DFT results

Formula; System; Method; Remark; Eth (thermochemical, 0 K) [eV]
gas-phase dissociative electron attachment e⁻ + n-C4F9 → 1-C4F8⁻ + F; parent molecule: nonafluorobutyl radical; ωB97M-V//ωB97X-D3(BJ); not checked against measurements; 2.04
reaction BCl₂(OH₂)(g) + e⁻ → BCl(OH₂)(g) + Cl⁻(g); -; B2GP-PLYP-D3(BJ)//ωB97X-D3(BJ); "not checked against measurements; a ligand is only loosely held, with no true bond"; 0.17
electron-induced cleavage of a free SiH(CF₃) molecule into neutral SiH, the CF₃⁺ fragment ion and 2 outgoing electrons; -; CCSD(T)//ωB97X-D3(BJ); not checked against measurements; 12.08
electron-induced cleavage of a free Si(SiCl₃)Cl molecule into neutral SiCl, the SiCl₃⁺ fragment ion and 2 outgoing electrons; -; CCSD(T)//ωB97X-D3(BJ); not checked against measurements; 10.39
reaction CBrI₃(g) + e⁻ → CI₃⁺(g) + Br(g) + 2e⁻; -; PBE0-D3(BJ)//ωB97X-D3(BJ); -; 9.57
gas-phase dissociative ionization e⁻ + CMe → C⁺ + CH3 + 2 e⁻; -; B2GP-PLYP-D3(BJ)//ωB97X-D3(BJ); not checked against measurements; 14.93
the gas-phase dissociative electron attachment e⁻ + SiMe3(tBu) → SiMe3⁻ + tBu; -; PBE0-D3(BJ)//ωB97X-D3(BJ); not checked against measurements; 2.56
gas-phase dissociative ionization e⁻ + GeF4(NMe3) → GeF3(NMe3)⁺ + F + 2 e⁻; -; ωB97M-V//ωB97X-D3(BJ); not checked against measurements; 11.58
gas-phase dissociative ionization e⁻ + NiF(dmap) → Ni(dmap) + F⁺ + 2 e⁻; dmap: 1-dimethylamino-2-propoxo; ωB97M-V//ωB97X-D3(BJ); not checked against measurements; 22.71
ion-pair production in the gas phase (e + CuCl(N₂) → N₂⁺ + CuCl⁻ + e); -; B2GP-PLYP-D3(BJ)//ωB97X-D3(BJ); not checked against measurements; 15.41
electron-induced heterolytic cleavage NH₂OH → H₂NO⁺ + H⁻ in the gas phase; parent molecule: hydroxylamine; PBE0-D3(BJ)//ωB97X-D3(BJ); not checked against measurements; 11.72
MoO(NH₂)⁻ + Cl dissociation channel of electron attachment to an isolated MoOCl(NH₂) molecule; -; ωB97M-V//ωB97X-D3(BJ); "not checked against measurements; a ground state's spin is unsure"; 3.51
gas-phase dissociative electron attachment e⁻ + MoCl5(SMe) → MoCl4(SMe) + Cl⁻; -; PBE0-D3(BJ)//ωB97X-D3(BJ); not checked against measurements; -2.33
gas-phase ion-pair formation e⁻ + MoF5(NHtBu) → MoF5⁻ + NHtBu⁺ (rearranged) + e⁻; -; ωB97M-V//ωB97X-D3(BJ); "not checked against measurements; far from the other functionals"; 3.55
the gas-phase dissociative ionization e⁻ + Hf(OiPr) → Hf + OiPr⁺ (rearranged) + 2 e⁻; -; ωB97M-V//ωB97X-D3(BJ); "not checked against measurements; an atom's spin-orbit lowering may be too small"; 10.81
gas-phase ion-pair formation e⁻ + BCl(NMe2)2 → BCl(NMe2)⁺ + NMe2⁻ + e⁻; -; ωB97M-V//ωB97X-D3(BJ); not checked against measurements; 10.64